Within r²SCAN, the (001) surface of Rh2Pt3Ga (space group #12) is found to have a surface energy σ of 1.29 J/m².